formula, symmetry, method, remark, excess enthalpy over a mechanical mixture of Cmcm BaPb and Cmcm SrPb [meV/atom]
ordered Ba0.5Sr0.5Pb, Pm, r²SCAN, doubtful: it includes the strain energy of another functional's geometry, 6.553